Computed values

Within r2SCAN+rVV10, the reaction Te-O + H2O → Te-OH + H-O of one molecule with one Te-O bond in amorphous TeO2 (at one 1.88 Å bond picked for a low product, with the attacked Te bonded to 3 O, and the leaving O to 2 Te at an angle of 129° to the bond, in the product) (remark: a learned potential made the glass; the molecule splits at another bond first; the attacked bond doesn't fully break) is found to have a Bader charge on the attacked Te atom of 2.41 e, an AIM charge on the departing oxygen atom of -1.22 e, a q_Bader(O of the molecule) of -1.26 e and a net Bader charge on the transferring H of 0.65 e.